Simulation summary

crystal, case, functional, remark, result
dangling bond of O3≡Si• type near the SiO2/Si0.5Ge0.5(001) interface (Si0.5Ge0.5 strained to Si), "3.6 Å into the amorphous SiO2 from interface 2, total charge 0, reaction: Si-H + NH3 → Si-NH2 + H2", r2SCAN+rVV10 + transition-state theory with a kT/h prefactor, one path at one site in one model; the reactants have a lower arrangement; not checked against measurements, log10 of the forward rate constant (s⁻¹) from the ZPE-corrected barrier at 125 °C -2.3; log10 of the forward rate constant (s⁻¹) from the ZPE-corrected barrier at 400 °C 4.1
"Si dangling bond (backed by one Ge, one O and one Si) near the interface of HfO2/SiO2 on Si0.5Ge0.5(001) strained to Si", "0.7 Å into the Si0.5Ge0.5 from interface 1, the upper (001) face of Si0.5Ge0.5 against SiO2, total charge +1, reaction: Si-H + H in a bond of the channel → bare Si + H2", HSE06 + transition-state theory with a kT/h prefactor, one path at one site in one model; this method missed its lab check, "log10 of the forward rate constant (s⁻¹) from the ZPE-corrected barrier at 125 °C 3.7; log10 of the forward rate constant (s⁻¹) from the ZPE-corrected barrier at 400 °C 7.7; log10(k_reverse [s⁻¹]) at 125 °C, incl. ZPE 3.7; log10(k_reverse [s⁻¹]) at 400 °C, incl. ZPE 7.7"
SiO2 on Si0.75Ge0.25(110) strained to the silicon lattice, "Si dangling bond (backed by three Si, a centre of the Pb family) near the interface, 0.9 Å into the Si0.75Ge0.25 from interface 1, total charge 0, reaction: Si-H + HF → Si-F + H2", HISS + transition-state theory with a kT/h prefactor, one path at one site in one model; not checked against measurements, "log10 of the forward rate constant (s⁻¹) from the ZPE-corrected barrier at 125 °C -8.6; log10 of the forward rate constant (s⁻¹) from the ZPE-corrected barrier at 400 °C 0.4; log10(k_reverse [s⁻¹]) at 125 °C, incl. ZPE -17.8; log10(k_reverse [s⁻¹]) at 400 °C, incl. ZPE -5.0"
an As dangling bond (backed by two Ga and one As) near the interface of Al2O3 on As-terminated GaAs(001), "1.2 Å into the GaAs from interface 1, the upper As-terminated (001) face of GaAs against Al2O3, total charge 0, reaction: As-H → bare As + H in a nearby bond", r2SCAN + transition-state theory with a kT/h prefactor, one path at one site in one model; not checked against measurements, log10 of the forward rate constant (s⁻¹) from the ZPE-corrected barrier at 125 °C 0.7; log10 of the forward rate constant (s⁻¹) from the ZPE-corrected barrier at 400 °C 5.9
O-vacancy defect near the Al2O3–4H-SiC(0001) interface, "5.4 Å into the amorphous Al2O3 from interface 1, the Si face, (0001), of 4H-SiC against Al2O3, total charge +1, reaction: H in the O vacancy → the vacancy + H on a nearby anion", r2SCAN + transition-state theory with a kT/h prefactor, one path at one site in one model; not checked against measurements, log10 of the forward rate constant (s⁻¹) from the ZPE-corrected barrier at 125 °C -15.4; log10 of the forward rate constant (s⁻¹) from the ZPE-corrected barrier at 400 °C -3.6
"near-interface Ge dangling bond (back bonds: 2 Ge, 1 O) in Al2O3 on Ge(001)", "0.3 Å into the Ge from interface 2, the lower (001) face of Ge against Al2O3, total charge 0, reaction: Ge-H + H′2 → Ge-H′ + HH′", RPBE + transition-state theory with a kT/h prefactor, "one path at one site in one model; more than one step, with one saddle converged; not checked against measurements", "log10 of the forward rate constant (s⁻¹) from the ZPE-corrected barrier at 125 °C -6.1; log10 of the forward rate constant (s⁻¹) from the ZPE-corrected barrier at 400 °C 1.9; log10(k_reverse [s⁻¹]) at 125 °C, incl. ZPE -6.1; log10(k_reverse [s⁻¹]) at 400 °C, incl. ZPE 1.9"
"unsaturated bond on a Ge atom bonded to three other Ge atoms, close to the interface of GeO2 on Ge(001)", "0.9 Å into the Ge from interface 1, total charge 0, reaction: Ge-H + HCl → Ge-Cl + H2", RPBE + transition-state theory with a kT/h prefactor, one path at one site in one model; not checked against measurements, "log10 of the forward rate constant (s⁻¹) from the ZPE-corrected barrier at 125 °C -6.0; log10 of the forward rate constant (s⁻¹) from the ZPE-corrected barrier at 400 °C 2.0; log10(k_reverse [s⁻¹]) at 125 °C, incl. ZPE 1.2; log10(k_reverse [s⁻¹]) at 400 °C, incl. ZPE 6.2"
"near-interfacial V_O in an amorphous ZrO2/Al2O3 bilayer, both layers amorphous", "0.9 Å into the amorphous Al2O3 from interface 1, total charge +2, reaction: H in the O vacancy + H on a nearby anion → the vacancy + H2", r2SCAN + transition-state theory with a kT/h prefactor, one path at one site in one model; not checked against measurements, log10 of the forward rate constant (s⁻¹) from the ZPE-corrected barrier at 125 °C 4.6; log10 of the forward rate constant (s⁻¹) from the ZPE-corrected barrier at 400 °C 8.2
N DB (backed by 2 Ga + 1 Al) near the Al2O3/Al0.25Ga0.75N(0001) interface, "1.1 Å into the Al0.25Ga0.75N from interface 2, the N face, (000-1), of Al0.25Ga0.75N against Al2O3, total charge 0, reaction: N-H → bare N + H on a nearby anion", HSE06 + transition-state theory with a kT/h prefactor, one path at one site in one model; not checked against measurements, log10 of the forward rate constant (s⁻¹) from the ZPE-corrected barrier at 125 °C -12.5; log10 of the forward rate constant (s⁻¹) from the ZPE-corrected barrier at 400 °C -1.9
Si dangling bond (backed by two Si and one O) near the interface of SiO2 on Si(001) under 1.5% biaxial compression, "0.7 Å into the Si from interface 2, total charge 0, reaction: Si• + H2 → Si-H + H", r2SCAN + transition-state theory with a kT/h prefactor, "one path at one site in one model; the released atom ends up bonded, not free; the same calculation in HSE06 missed its lab check", "log10 of the forward rate constant (s⁻¹) from the ZPE-corrected barrier at 125 °C 9.8; log10 of the forward rate constant (s⁻¹) from the ZPE-corrected barrier at 400 °C 11.3; log10(k_reverse [s⁻¹]) at 125 °C, incl. ZPE 9.5; log10(k_reverse [s⁻¹]) at 400 °C, incl. ZPE 11.1"
regular Si-O bond near the interface of HfO2/nitrided SiO2 on Si(001), "1.4 Å into the amorphous SiO2 from interface 2, the first interface of SiO2 with HfO2, total charge 0, reaction: Si-O + H2 → Si-H + H-O", RPBE + transition-state theory with a kT/h prefactor, one path at one site in one model; an end point may not be fully relaxed; the path dips below its start; the reactants have a lower arrangement; not checked against measurements, log10 of the forward rate constant (s⁻¹) from the ZPE-corrected barrier at 125 °C -13.4; log10 of the forward rate constant (s⁻¹) from the ZPE-corrected barrier at 400 °C -2.4
O dangling bond (backed by two Hf) near the interface of amorphous HfO2 on monolayer WS2, "1.5 Å into the amorphous HfO2 from interface 2, total charge 0, reaction: O-H → bare O + H on a nearby anion", r2SCAN+rVV10 + transition-state theory with a kT/h prefactor, one path at one site in one model; not checked against measurements, log10 of the forward rate constant (s⁻¹) from the ZPE-corrected barrier at 125 °C 8.6; log10 of the forward rate constant (s⁻¹) from the ZPE-corrected barrier at 400 °C 10.6
Si dangling bond (three C back-bonds) near the nitrided SiO2/4H-SiC(0001) and (000-1) interfaces, "0.7 Å into the 4H-SiC from interface 1, the Si face, (0001), of 4H-SiC against nitrided SiO2, total charge 0, reaction: Si-H + HCl → Si-Cl + H2", HSE06 + transition-state theory with a kT/h prefactor, one path at one site in one model; not checked against measurements, log10 of the forward rate constant (s⁻¹) from the ZPE-corrected barrier at 125 °C -0.8; log10 of the forward rate constant (s⁻¹) from the ZPE-corrected barrier at 400 °C 5.0
an O vacancy near the interface of amorphous Al2O3 on amorphous SiO2, "5.2 Å into the amorphous Al2O3 from interface 1, total charge 0, reaction: among the atoms of the O vacancy + H2, a step that breaks Al-O, Al-H, Al-H, Al-O, Al-H and Al-O and forms Al-O, Al-O, Al-O and Al-H", HISS + transition-state theory with a kT/h prefactor, one path at one site in one model; a more direct path may be much lower; not checked against measurements, log10 of the forward rate constant (s⁻¹) from the ZPE-corrected barrier at 125 °C 6.7; log10 of the forward rate constant (s⁻¹) from the ZPE-corrected barrier at 400 °C 9.4